r2SCAN on r2SCAN+rVV10 geometries gives an M-phase (P21/c) Hf0.5Zr0.5O2 (100) film with 6 layers of metal ions and vacuum on both sides (Hf and Zr in alternate planes, at -3% biaxial strain, bare) (remark: not checked against measurements) a surface energy σ (mean of both faces, relative to the equally strained crystal) of 1.93 J/m2, a total energy minus that of the strain-free bulk P21/c structure of 608.0 meV per cation, an E_rel of the parent bulk at equal strain (ref. unstrained bulk m-phase, P21/c) of 89.8 meV per cation and an absolute vacuum-level difference between the two surfaces of 0.00 eV.

r2SCAN+rVV10 gives a top Hf atom (originally bonded to 4 O and 3 Cl) carrying 4 NMe2 (the surface has 4 Cl fewer) on Cl-terminated m-HfO2(-111) (9.2 Cl nm⁻²) (1.31 nm² cell) (remark: a state may be metastable; includes the strain of a crowded layer) a q_Bader(Hf) of 2.40 e, a Σq_Bader over the ligands of -2.32 e, an outward shift of the Hf atom of 4.62 Å and a number of remaining Hf–surface bonds of 0.0.